Calculated properties

Formula; Space group; Case; Functional; Remark; Result
ZrTa2C2; R-3m, #166; partner: Cu(111); r2SCAN+rVV10; -; "work of adhesion to Cu(111) (r2SCAN+rVV10) 2.95 J/m²; adhesion-to-cohesion ratio for contact with copper (111) at the r²SCAN-rVV10 level 0.79; interfacial energy γ with the copper (111) surface calculated using r2SCAN+rVV10 1.44 J/m²"
lead fluorobromide (001) (P4/nmm) deposited on thorium oxytelluride (001) (P4/nmm); -; -; r2SCAN+rVV10 with HSE06 band edges; -; "VBM of PbBrF relative to ThOTe -2.07 eV; CBM of PbBrF relative to ThOTe 0.645 eV"
F-43m AlP(110) on P2/c GdTaO4(001); -; -; r2SCAN+rVV10 with HSE06 band edges; 4f levels left out; "VBM of AlP relative to GdTaO4 3.23 eV; CBM of AlP relative to GdTaO4 -0.103 eV"
nickel antimonide (10-10) (P63/mmc) on top of alumina (11-23) (R-3c); -; -; r2SCAN+rVV10 with HSE06 band edges; this method failed a lab check: a barrier's change between two metals on one substrate; "electron Schottky barrier 4.96 eV; hole Schottky barrier 3.24 eV"
monolayer PtTe2 on Ti(0001); -; -; r2SCAN+rVV10; the sheet didn't stay whole; "energy per unit area to separate the interface into unrelaxed slabs 2.25 J/m²; equilibrium interlayer distance deq 2.38 Å; work function Φ of the contact 4.67 eV; vacuum level with the sheet relative to that without it 0.00271 eV"
P-6m2 NbN(10-10) on Fm-3m SrO(100); -; -; r2SCAN+rVV10; -; "smallest cross-interface atomic separation 2.85 Å; dipole potential step across the interface 1.63 eV"
vertical bismuth selenide/WSi2N4 heterostructure of monolayers; -; -; HSE06 with r2SCAN's spin-orbit shift; -; "calculated band gap Eg of WSi2N4 2.73 eV; calculated band gap Eg of Bi2Se3 0.915 eV"
zinc oxide (10-10) (P63mc)/gallium(II) sulfide (0001) (P63/mmc) interface; -; -; r2SCAN+rVV10; -; "ideal work of separation 0.415 J/m²; smallest cross-interface atomic separation 3.05 Å; dipole potential step across the interface 0.451 eV"
Mn2Fe3Si; P63/mmc, #194; -; r2SCAN meta-GGA; -; cell volume per atom 12.7 Å3/atom
monolayer arsenene on 1T-TaS2; -; -; r2SCAN+rVV10; -; "energy per unit area to separate the interface into unrelaxed slabs 0.266 J/m²; equilibrium interlayer distance deq 3.32 Å; work function Φ of the contact 5.21 eV; vacuum level with the sheet relative to that without it -0.316 eV"
Fm-3m SrS(100) on I-42d AgInS2(110); -; -; r2SCAN+rVV10; -; "ideal work of separation 0.646 J/m²; smallest cross-interface atomic separation 2.55 Å; dipole potential step across the interface -1.67 eV"
YGa2 (10-11) (P6/mmm) on top of potassium tantalate (110) (Pm-3m), fit 2; -; -; r2SCAN+rVV10 with HSE06 band edges; this method failed a lab check: a barrier's change between two metals on one substrate; "electron Schottky barrier -0.213 eV; hole Schottky barrier 3.64 eV"